According to DFT-PBEsol, hexagonal Rb<sub>2</sub>NaAs(10-10) in P6<sub>3</sub>/mmc (9.3 Å film) (remark: doubtful: the gap is so narrow that the bands may be crossed or inverted) has a calculated band gap of 0.03 eV.
According to hybrid DFT (HSE06), orthorhombic SrCuMnSe<sub>3</sub> in Cmcm has a calculated band gap of 0.00 eV.
At the DFT (LDA) level, monoclinic SrTeH<sub>6</sub> in C2/m shows a calculated band gap of 1.51 eV.
According to PBEsol+DMFT, monoclinic PtNi<sub>2</sub> in C2/m has a calculated band gap of 0.00 eV.
According to MS-B86bl, a thin film exposing the (100) face of SrPdZnSn<sub>2</sub> (about 9 Å thick (on the ordered crystal's own axes)) has a calculated band gap of 0.00 eV.
At the hybrid DFT (HSE06) level, γ-MnO<sub>2</sub>(001) in C2/m (6.0 Å film) (remark: not the ground state) shows a calculated band gap of 1.63 eV. In the lab, bulk MnO2 (phase not stated) shows a band gap of 0.25 eV.
According to DFT-PBEsol, monoclinic Ti<sub>2</sub>Nb<sub>2</sub>In(110) in C2/m (12.7 Å film) has a calculated band gap of 0.00 eV.
According to DFT-PBEsol, cubic Mn<sub>12</sub>Ge<sub>2</sub>SnSi in Fm-3 has a calculated band gap of 0.00 eV.
According to HISS, monoclinic Pb<sub>2</sub>CdSeTe<sub>2</sub>(110) in C2/m (8.3 Å film) has a calculated band gap of 1.93 eV.
According to N12, orthorhombic W<sub>2</sub>Ru<sub>5</sub>Cu in Amm2 has a calculated band gap of 0.00 eV.
According to hybrid DFT (HSE06), tetragonal YbCuSb<sub>2</sub>(100) in P4/nmm (12.9 Å film) has a calculated band gap of 0.00 eV.
At the DFT (LDA) level, monoclinic Tl<sub>2</sub>SnF<sub>2</sub>BrCl<sub>3</sub> in C2 shows a calculated band gap of 2.46 eV.
According to HSE12, trigonal SbTeBr in P3m1 has a calculated band gap of 1.44 eV.
At the DFT (r2SCAN) level, orthorhombic MgNi<sub>3</sub>PdAg<sub>4</sub> in Imm2 shows a calculated band gap of 0.00 eV.
According to r2SCAN+rVV10, hexagonal BiSF(11-20) in P6<sub>3</sub>mc (6.0 Å film) has a calculated band gap of 2.54 eV.
At the DFT-PBEsol level, orthorhombic MgB<sub>4</sub>(001) in Pnma (14.8 Å film) shows a calculated band gap of 0.00 eV.
At the hybrid DFT (HSE06) level, tetragonal Ca<sub>5</sub>Ag<sub>4</sub>Zn(110) in P4/mmm (5.2 Å film) shows a calculated band gap of 0.00 eV.
At the hybrid DFT (HSE06) level, rhombohedral Na<sub>4</sub>CdAs<sub>2</sub>(11-20) in R-3m (5.1 Å film) shows a calculated band gap of 1.16 eV.
At the DFT (r2SCAN) level, rhombohedral Ti<sub>2</sub>NbMoC<sub>4</sub> in R-3m shows a calculated band gap of 0.00 eV.
According to r2SCAN+D3(BJ), TiSn2S2SeTe3 in P1 has a calculated band gap of 0.00 eV.
According to DFT (r2SCAN), triclinic Cu<sub>2</sub>ZnSiSe<sub>4</sub> in P1 has a calculated band gap of 0.67 eV. In experiments on Cu2ZnSiSe4 (wurtz-stannite, Pmn21), the band gap is 2.2 eV (indirect, E parallel to c, extrapolated to 0 K).
At the HSEsol level, rhombohedral MgHg<sub>3</sub>Te<sub>4</sub>(11-20) in R3m (4.6 Å film) shows a calculated band gap of 2.24 eV.
According to hybrid DFT (HSE06), tetragonal Sc<sub>3</sub>PdO(100) in I4/mcm (12.1 Å film) has a calculated band gap of 0.00 eV.
According to DFT-PBEsol, triclinic CdMgO<sub>2</sub> in P1 has a calculated band gap of 0.94 eV.